Task: estimate the r2SCAN result for M'-DyTaO<sub>4</sub>.
Answer: average volume of dysprosium atoms by Bader partitioning 12.8 Å³, average volume of tantalum atoms by Bader partitioning 9.4 Å³ and average volume of oxygen atoms by Bader partitioning 12.8 Å³

Task: estimate the r2SCAN result for Mg<sub>5</sub>Pd<sub>6</sub>Ga (#71).
Answer: average volume of magnesium atoms by Bader partitioning 5.5 Å³, average volume of palladium atoms by Bader partitioning 24.1 Å³ and average volume of gallium atoms by Bader partitioning 13.5 Å³

Q: What does r2SCAN give for LuAuSn (F-43m)?
A: The average volume of lutetium atoms by Bader partitioning is 15.8 Å³, the average volume of gold atoms by Bader partitioning is 28.5 Å³ and the average volume of tin atoms by Bader partitioning is 27.7 Å³.

Q: What does r2SCAN+rVV10 give for C<sub>2</sub>H<sub>8</sub>CaO<sub>6</sub>P<sub>2</sub> (#15)?
A: The average volume of calcium atoms by Bader partitioning is 12.0 Å³, the average volume of hydrogen atoms by Bader partitioning is 5.3 Å³, the average volume of carbon atoms by Bader partitioning is 12.6 Å³, the average volume of phosphorus atoms by Bader partitioning is 3.4 Å³ and the average volume of oxygen atoms by Bader partitioning is 16.7 Å³.

Q: What does r2SCAN give for YNbB4 (P6/mmm)?
A: The average volume of yttrium atoms by Bader partitioning is 13.3 Å³, the average volume of niobium atoms by Bader partitioning is 11.6 Å³ and the average volume of boron atoms by Bader partitioning is 9.4 Å³.

Q: What does r2SCAN give for Sc<sub>3</sub>IrAg (#63)?
A: The average volume of scandium atoms by Bader partitioning is 13.3 Å³, the average volume of iridium atoms by Bader partitioning is 31.2 Å³ and the average volume of silver atoms by Bader partitioning is 24.3 Å³.

Q: What does r2SCAN+rVV10 give for Ba6As2NSe (P21/c)?
A: The average volume of barium atoms by Bader partitioning is 32.2 Å³, the average volume of arsenic atoms by Bader partitioning is 48.5 Å³, the average volume of nitrogen atoms by Bader partitioning is 20.9 Å³ and the average volume of selenium atoms by Bader partitioning is 39.9 Å³.

Task: estimate the r2SCAN result for Sc<sub>3</sub>HfCu<sub>2</sub> (#99).
Answer: average volume of scandium atoms by Bader partitioning 14.7 Å³, average volume of hafnium atoms by Bader partitioning 23.4 Å³ and average volume of copper atoms by Bader partitioning 23.2 Å³

Q: What does r2SCAN+rVV10 give for Cs3NdCl6 (Pbcm)?
A: The average volume of cesium atoms by Bader partitioning is 38.4 Å³, the average volume of neodymium atoms by Bader partitioning is 18.4 Å³ and the average volume of chlorine atoms by Bader partitioning is 35.7 Å³.

Task: estimate the r2SCAN+rVV10 result for KGeSe<sub>3</sub> (#2).
Answer: average volume of potassium atoms by Bader partitioning 22.5 Å³, average volume of germanium atoms by Bader partitioning 15.3 Å³ and average volume of selenium atoms by Bader partitioning 35.6 Å³

Q: What does r2SCAN give for Na<sub>3</sub>AgSn<sub>2</sub>O<sub>6</sub> (#12)?
A: The average volume of sodium atoms by Bader partitioning is 8.1 Å³, the average volume of silver atoms by Bader partitioning is 17.6 Å³, the average volume of tin atoms by Bader partitioning is 10.3 Å³ and the average volume of oxygen atoms by Bader partitioning is 14.4 Å³.

Task: estimate the r2SCAN result for LaTiSn<sub>3</sub> (#194).
Answer: average volume of lanthanum atoms by Bader partitioning 24.3 Å³, average volume of titanium atoms by Bader partitioning 12.5 Å³ and average volume of tin atoms by Bader partitioning 30.4 Å³